LDA predicts that MnFe2PtNi8 in Pmm2 has a calculated energy band gap of 0.0 eV.